Simulation summary

Task: estimate the r2SCAN+rVV10 result for CdSnSSe (space group Pmm2) (at 4 GPa).
Answer: longest S bond length in the first coordination shell 2.796 Å and dilatation ΔV/V -8.036 %

Q: What does PET-OMat-S (machine-learned potential) give for trigonal Hg2Zn2SeTe3 (space group P3m1)?
A: The bulk modulus B0 is 39 GPa.

Q: What does GGA-PBEsol give for tetragonal Cs2GaInI6 (space group P4/mmm)?
A: The E_form is -1.08 eV/atom.

Q: What does GGA-PBEsol give for CrRu4 (space group I4/m)?
A: The E_form is 0.12 eV/atom.